Calculated properties

reaction Co(tmeda)Cl₂* + B* → Co(tmeda)Cl* + BCl* on Co(0001), tmeda: tetramethylethylenediamine by harmonic transition-state theory on optB88-vdW//rev-vdW-DF2 (remark: the same calculation in rev-vdW-DF2 missed its lab check on barriers; a pose with a barely broken bond is lower; the path may not begin at the reactant's pose; only an estimate, as no saddle converged; further bonds break past the saddle) -> log10 of the backward rate constant in site⁻¹ s⁻¹ at 300 °C and unit coverages 1.3
the reaction CF* → C* + F* on Ru(0001) precovered with 3.9 C per nm², 1.02 nm² cell by harmonic transition-state theory on RPBE//rev-vdW-DF2 (remark: the layer rearranges into a higher form than its reference, and a lower one may exist; the search may have missed a lower arrangement of the layer) -> log₁₀ of the forward rate constant kf (s⁻¹) at 200 °C -2.6, log₁₀ of the forward rate constant kf (s⁻¹) at 300 °C 0.1, log₁₀ of the forward rate constant kf (s⁻¹) at 400 °C 2.0, log10 of the backward rate constant in site⁻¹ s⁻¹ at 300 °C and unit coverages 4.3
bixbyite In₂O₃ (Ia-3), substitutional P impurity at the O site (PO), charge +2, spin 1/2, about C1 symmetry by DD-PBE0 on HSE06 geometries (remark: this charge is never the stable one) -> summed spin population Σρ(In) 0.09 electrons, summed spin population Σρ(O) 0.32 electrons, summed spin population Σρ(P) 0.60 electrons
amorphous In-Ga-Zn-O (In:Ga:Zn = 1:1:2), O atom (neighbours Ga at 1.83 Å (which has 4 O), Zn at 1.98 Å (4 O), In at 2.11 Å (5 O)), defect-free, quenched sample 8, 1 eV broadening, energy scale calibrated to ZnO's measured peak by r²SCAN with a full core hole (remark: not checked against measurements; a learned potential made the glass) -> X-ray absorption cross-section σ at O K-edge peak 1 of 2 0.77 Mb, O K-edge absorption cross section at the 2nd of 2 peaks 0.85 Mb
near-interface V_O in a HfO₂/SiO₂/Si(001) heterostructure, 2.3 Å into the amorphous SiO2 from interface 3, the second interface of SiO2 with HfO2, at a site bonded to 2 Si by HISS (remark: one site in one model; shallow levels aren't counted; includes a wider rearrangement of the stack) -> charge state of lowest formation energy with EF at the silicon valence band edge 2 e, stable charge q with the Fermi energy at the bottom of the Si conduction band 0.00 e
a 2-atom Ti cluster on bare monoclinic HfO2(-111), lowest form found, unreacted with the surface by HSE06+D3(BJ)//r²SCAN+rVV10 (remark: the same calculation in r2SCAN+rVV10 missed its lab check; rests on an intact structure that is metastable against reacting with the surface) -> energy gain per atom on clustering of isolated adatoms (positive if clustering is favorable) 0.42 eV, energy required to detach a single atom from the cluster onto the bare surface as an isolated adatom 0.85 eV, mean adsorption energy per atom relative to free atoms (positive = exothermic) 3.07 eV
cubic diamond (C), Si–S complex (SiC–SC), charge -1, spin 1/2, about Cs symmetry, nucleus: S with 3 C at 1.72 to 1.97 Å and 1 Si at 1.93 Å, part of the defect, 1.97 Å from the atom with the most spin by PBEsol on HSE06 geometries -> e²Qq/h of ³³S -16.9 MHz, net spin within the atom's Voronoi cell 0.213 electrons
a single Pd adatom at a close-packed step of Cu(100) by transition-state theory on r²SCAN+rVV10 (remark: this method missed its lab check on barriers) -> k_terrace per path for hopping (T = 25 °C) 0.95 s⁻¹, k_terrace per path for hopping (T = 100 °C) 310 s⁻¹, k_terrace per path for hopping (T = 250 °C) 230000 s⁻¹, k_terrace per path for hopping (T = 400 °C) 8.8e+06 s⁻¹
bare Ni(111) substrate, ordered monolayer of the phosphonic acid C12H11O3P (R-PO(OH)2 → RPO3H* + ½ H2, R = biphenyl-4-yl), 3.85 molecules per nm², 2 per cell by BEEF-vdW on rev-vdW-DF2 geometries (remark: not checked against measurements) -> ΔE_rxn per molecule (vs uncoated surface + gas, negative if favourable) -1.51 eV, WF of the uncoated surface 5.28 eV
gaseous Si(NH3), name: amminesilicon by binary-encounter-Bethe (BEB) theory on G0W0 levels//ωB97X-D3(BJ) (remark: not checked against measurements) -> electron energy E_max at peak ionization cross section 50 eV
reaction Ir(Cp)* + O* → Ir(cyclo[CCHCHCHCH])* + OH* on Ir(100) by RPBE//rev-vdW-DF2 -> Ea relative to separately adsorbed reactants 1.82 eV
MoS₂, S PKA, 2H polytype, bonded to 3 Mo, 150-atom cell at 0 K, at r2SCAN+rVV10's lattice, kicked along [-1 0.04 0.96 0.42], 4° from pointing at a bonded neighbour, on a line that passes 0.2 Å from the Mo atom 2.4 Å ahead by r²SCAN molecular dynamics -> max. KE of any other atom (E_PKA = 6.91 eV) 3.1 eV, max. KE of any other atom (E_PKA = 11.9 eV) 5.9 eV, max. KE of any other atom (E_PKA = 17.2 eV) 9.1 eV, max. KE of any other atom (E_PKA = 20.6 eV) 11.3 eV, max. KE of any other atom (E_PKA = 22.6 eV) 12.5 eV, max. KE of any other atom (E_PKA = 24.8 eV) 13.9 eV
amorphous SiO₂ with surface densities of 2.1 OSi(CH3)3 and 2.1 OH per nm², C atom (in CO; bonded to O, and to C and Si of the surface) of reacted CO (turned into C2H3O (with CH3 from the slab, on Si)), coverage 0.69 per nm² by HSE06 ΔSCF on r²SCAN+rVV10 geometries (remark: not checked against measurements; one small patch, and a learned potential made the glass; the surface is metastable, as it has a lower form; other products may be lower; less sure, as electrons probably drifted into a level that the hole pulls down) -> C 1s core-level shift (CLS) from the line of C bound to O in gas-phase CO -4.75 eV
CoCl₂(10-14) carrying one additional CoCl₂ formula unit, reaction Co(NMe3)* + NMe3(g) → Co(NMe3)2* at the added Co atom (originally bonded to 4 Cl), 1.49 nm² cell by RPBE//r²SCAN+rVV10 (remark: not checked against measurements; its electronic state is in doubt) -> ΔE of ligand uptake 0.15 eV
initially bare Al(111), then modified (added F: 3.6 per nm²), recoil ejection of AlF from the surface, kick along the outward normal to the group AlF as a whole with ligands that it shared with its neighbours, which has 8 Al-Al and 1 F-Al bonds to the surface and whose Al lies 3.72 Å below the highest atom, 0.83 nm² cell at 0 K, one trajectory after a recoil of 4.942 eV by r²SCAN molecular dynamics -> sum of the sphere-projected local magnetic moments on the AlF at 155.97 fs 0.00 μ_B, sum of the sphere-projected local magnetic moments on the AlF at 208.27 fs 0.00 μ_B
wet-etch reaction in which aqueous OH⁻ breaks the Si-Si bond of silicon modeled as a Si(SiH₃)F₂-SiH₃ cluster, 6 further explicit waters, etchant at 1 mol/L, associative path by PBE0-D3(BJ)/SMD//B3LYP-D4 (remark: this method missed its lab check; in ωB97M-V/SMD it lies below a neighboring minimum, so is no barrier from that side) -> G(TS1) − G(separated reactants) for Si–O bond formation with H transfer at 25 °C 23.3 kJ mol⁻¹